Simulation summary

DFT (PBE) gives GeO₈Si₃ (P2/m, #10) a harmonic mean of the directional hole effective masses of 1.293 m0.